Calculated properties

Ta₂WNb₃ intermetallic [Amm2, orthorhombic] by r2SCAN meta-GGA => electron-phonon resistivity at 300 K 17.5 μΩ cm
TiZn2Sb [I-4m2] by DFT (PBEsol) => electron-phonon resistivity at 300 K 24.1 μΩ cm
Ti₃Nb₂Zn intermetallic [Cmmm, orthorhombic] by DFT (PBEsol) (remark: doubtful) => electron-phonon resistivity at 300 K 69.8 μΩ cm
titanium niobium aluminum carbide TiNbAlC [P3̄m1, trigonal] by DFT (PBEsol) => electron-phonon resistivity at 300 K 19.9 μΩ cm; vs experimental value: TiNbAlC (P63/mmc): resistivity 78 μΩ cm (300 K)
CHf₃N₃Zr [I4mm, tetragonal], lattice parameters set to Hf₃TiCN₃ values by r2SCAN meta-GGA => electron-phonon resistivity at 300 K 12.0 μΩ cm
Pt3Ag5 [R-3m] by DFT (PBEsol) => electron-phonon resistivity at 300 K 5.3 μΩ cm
Ti₂W intermetallic [P3̄m1, trigonal] by DFT (PBEsol) => electron-phonon resistivity at 300 K 39.7 μΩ cm
Ti₂NbIn intermetallic [Fm3̄m, cubic] by r2SCAN meta-GGA => electron-phonon resistivity at 300 K 25.9 μΩ cm
NiAlSn intermetallic [F4̄3m, cubic] by DFT (PBEsol) => electron-phonon resistivity at 300 K 5.7 μΩ cm
Pt₂Al₃ intermetallic [P3̄m1, trigonal] by r2SCAN meta-GGA => electron-phonon resistivity at 300 K 6.0 μΩ cm
TaMo₇ intermetallic [P4/mmm, tetragonal] by DFT (PBEsol) => electron-phonon resistivity at 300 K 7.0 μΩ cm
Ta3Pd2Zn [P4mm] by DFT (PBEsol) => electron-phonon resistivity at 300 K 43.1 μΩ cm
ditungsten carbide (W₂C) [Pnnm, orthorhombic] by DFT (PBEsol) => electron-phonon resistivity at 300 K 19.3 μΩ cm; vs experimental value: W2C (L'3 type, hexagonal, P63/mmc): resistivity 80 μΩ cm
platinum nickel germanide Pt₂NiGe [Fmmm, orthorhombic] by r2SCAN meta-GGA (remark: doubtful) => electron-phonon resistivity at 300 K 49.0 μΩ cm
tantalum titanium silicide TaTiSi₄ [Amm2, orthorhombic], lattice parameters set to ZrTiSi₄ values by DFT (PBEsol) => electron-phonon resistivity at 300 K 40.4 μΩ cm
cobalt zinc germanide Co₂Zn₂Ge [P3̄m1, trigonal] by DFT (PBEsol) => electron-phonon resistivity at 300 K 14.4 μΩ cm